With GGA-PBEsol, we obtain for KLi6BiO6 (R-3m, No. 166) a formation energy of -1.8 eV/atom. Calculations on Ca2CuZnO4 (P4/mmm, No. 123) with SevenNet-l3i5 (machine-learned potential) yield a formation energy of -1.8 eV/atom. Calculations on PtZn2In (I-4m2, No. 119) with HSE06 yield a formation energy of -0.4 eV/atom. With RPA@r²SCAN, we obtain for TiNb3 (Fm-3m, No. 225) a formation energy of 0.0 eV/atom. Calculations on Sr2MgZr3N6 (C2/m) with SCAN (remark: doubtful: it includes the strain energy of another functional's geometry) yield a formation energy of -1.6 eV/atom. With PET-OMat-S (machine-learned potential), we obtain for Ir5Co (P4/mmm, No. 123) a formation energy of 0.0 eV/atom. With HSE06, we obtain for GaAl3As2Sb2 (P-4m2) (remark: doubtful: it includes the strain energy of another functional's geometry) a formation energy of -0.4 eV/atom. Calculations on BaCu2GaGe (I-4m2, No. 119) with HSE06 (remark: doubtful: it includes the strain energy of another functional's geometry) yield a formation energy of -0.2 eV/atom. Calculations on Ga2In2As2PSb (P2, No. 3) with SevenNet-l3i5 (machine-learned potential) yield a formation energy of -0.2 eV/atom. With r²SCAN+D4, we obtain for CuSO4 (copper(II) sulfate) (I-4, No. 82) a formation energy of -1.2 eV/atom. Experimentally, CuSO4 (chalcocyanite, Pnma) has a formation enthalpy of -184.36 kcal/mol. Calculations on SrAu4ZnIn (I-4m2, No. 119) with LDA yield a formation energy of -0.5 eV/atom. Calculations on Mg3Cd (Pm-3m, No. 221) with MS-B86bl yield a formation energy of -0.1 eV/atom. Experimentally, Mg3Cd (DO19, P63/mmc) has a formation enthalpy of -22.6 kJ/mol. With PET-MAD-S 1.6 (machine-learned potential), we obtain for Hf2TaN2 (R-3m, No. 166) a formation energy of -1.2 eV/atom. Calculations on Mn3Si (trimanganese silicide) (Fm-3m, No. 225) with r²SCAN+rVV10 (remark: doubtful: it includes the strain energy of another functional's geometry) yield a formation energy of -0.2 eV/atom. Experimentally, it has a formation enthalpy of -114 kJ/mol (298 K). Calculations on Rb4Li4Te3Se (I4mm, No. 107) with mBEEF yield a formation energy of -1.2 eV/atom. Calculations on MgAs2O6 (C2/m, No. 12) with optB88-vdW yield a formation energy of -1.6 eV/atom. Calculations on Cd4MgSeTe4 (R3m, No. 160) with PET-OMat-S (machine-learned potential) yield a formation energy of -0.6 eV/atom. With WC, we obtain for Sc2ZrGa (Pmmm, No. 47) (remark: doubtful: it includes the strain energy of another functional's geometry) a formation energy of -0.3 eV/atom. With WC, we obtain for Ga4Sn2TeS (I-4) (remark: doubtful: it includes the strain energy of another functional's geometry) a formation energy of -0.2 eV/atom. Calculations on MgHgTe2 (Pmn2_1, No. 31) with AM05 yield a formation energy of -0.4 eV/atom. With r²SCAN, we obtain for RbNaO6 (C2/m, No. 12) a formation energy of -0.5 eV/atom. With HSE06, we obtain for HfNbTi2C4 (Pmm2, No. 25) a formation energy of -0.9 eV/atom. Calculations on P2OS2 (Cmc2_1, No. 36) with LDA (remark: doubtful: it includes the strain energy of another functional's geometry) yield a formation energy of -0.6 eV/atom. Calculations on orthorhombic mercury(II) oxide with r²SCAN+D3(BJ) yield a formation energy of -0.4 eV/atom. Experimentally, it has a formation enthalpy of -91 kJ/mol (red, orthorhombic).